amorphous hafnium magnesium lanthanum oxide (Mg/(Hf+Mg+La) = 0.4, La/(Hf+Mg+La) = 0.05) by r2SCAN+rVV10 (remark: a learned potential made the glass) → density ρ 7.32 g/cm^3
amorphous tin aluminum indium zinc oxide (Al/(Sn+Al+In+Zn) = 0.26, In/(Sn+Al+In+Zn) = 0.18, Zn/(Sn+Al+In+Zn) = 0.15) by r2SCAN+rVV10 (remark: a learned potential made the glass) → density ρ 5.78 g/cm^3
amorphous Si92Ti8 oxynitride with 26% N by a learned potential → density ρ 2.551 g/cm^3, atomic number density ρ_0 74.557 atoms/nm³, average coordination number of the cations 4.050
amorphous Zn63Ga22Si15 oxide by r2SCAN+rVV10 (remark: a learned potential made the glass) → density ρ 4.843 g/cm^3, E-modulus 90.079 GPa, average coordination number of the cations 4.217, mean bond length 1.910 Å, formation energy -1.944 eV per atom
amorphous Si94Ti6 oxide by r2SCAN+rVV10 (remark: a learned potential made the glass) → density ρ 2.258 g/cm^3, E-modulus 66.042 GPa, average coordination number of the cations 4.030, mean bond length 1.633 Å, formation energy -2.986 eV per atom
amorphous Si95Ca5 oxynitride with 90% N by r2SCAN+rVV10 (remark: a learned potential made the glass) → density ρ 2.956 g/cm^3, E-modulus 217.594 GPa, average coordination number of the cations 4.128, mean bond length 1.802 Å, formation energy -1.256 eV per atom
amorphous Si50Ti25La16Sr9 oxide by r2SCAN+rVV10 (remark: a learned potential made the glass) → density ρ 3.66 g/cm^3
amorphous yttrium silicon aluminum oxide (Si/(Y+Si+Al) = 0.34, Al/(Y+Si+Al) = 0.22) by a learned potential → density ρ 3.819 g/cm^3, atomic number density ρ_0 75.505 atoms/nm³, average coordination number of the cations 5.229
amorphous Si50Mg25Y25 oxynitride with 7% N by a learned potential → density ρ 3.349 g/cm^3, atomic number density ρ_0 77.097 atoms/nm³, average coordination number of the cations 4.868
a-Te-Ge-Se (34 at.% Ge and 31 at.% Se, balance Te) by r2SCAN+rVV10 (remark: a learned potential made the glass) → density ρ 4.91 g/cm^3
amorphous titanium niobium oxide (Nb/(Ti+Nb) = 0.3) by r2SCAN+rVV10 (remark: a learned potential made the glass) → density ρ 4.046 g/cm^3, E-modulus 99.868 GPa, average coordination number of the cations 5.548, mean bond length 1.943 Å, formation energy -3.129 eV per atom
a-Ge-Se-Si (40 at.% Se and 17 at.% Si, balance Ge) by r2SCAN+rVV10 (remark: a learned potential made the glass) → density ρ 4.37 g/cm^3